[HSE06] CuBiTe3 (space group Cmc21): atomic volume = 32.4 Å³/atom
[PBEsol] Hg2Zn3S4Te (space group Imm2, no. 44): atomic volume = 23.2 Å³/atom